crystal, case, theory, remark, result
LaCl3(10-10), "top La atom (originally bonded to 8 Cl) carrying 2 SCH3 (the surface has 2 Cl fewer), 1.96 nm² cell", r²SCAN+rVV10, -, Bader charge of the La atom 2.08 e; overall QTAIM (Bader) charge of the ligands -1.18 e; distance the La atom is displaced outwards 0.02 Å; shortest surface bond of the La atom 2.90 Å; number of remaining La–surface bonds 6
gaseous RuCl2Br, name: bromodichlororuthenium, binary-encounter-Bethe (BEB) theory on G0W0 levels//ωB97X-D3(BJ), not checked against measurements, peak electron-impact total ionization cross section (TICS) 16.3 Å²; electron kinetic energy at the ionisation cross-section peak (E_peak) 69 eV
hydroxylated (101) face of α-cristobalite (SiO2) bearing 4.9 Q³ silanols per nm², "etch step (*O)3SiCl + HCl(g) + H2O(g) → (*O)2SiCl2 + *OH + H2O(g) (HCl breaking the Si-O back bond, with H2O as the proton's relay), 1.63 nm² cell", HSE06-D3(BJ)//r²SCAN+rVV10 with a ωB97M-V cluster correction, r2SCAN+rVV10 missed its lab check on barriers; a higher saddle may lie on the way; a lower path may exist, transition state energy ETS referenced to the free reactants 1.01 eV; E(TS) − E(adsorbed products) 0.41 eV
Si2H6* dissociation to 2 SiH3* on Si-terminated C54-phase TiSi2(111) with a C6H6 coverage of 1.7 nm⁻², 1.82 nm² cell, harmonic transition-state theory on optB88-vdW//rev-vdW-DF2, the same calculation in rev-vdW-DF2 missed its lab check on clean surfaces' barriers; the saddle is mainly another motion than the bond's breaking; further bonds break past the saddle, "log10 of the backward rate constant in site⁻¹ s⁻¹ at 300 °C and unit coverages 8.4; log10(reaction probability per collision from the gas) at 300 °C, site blocking by the layer ignored -0.6"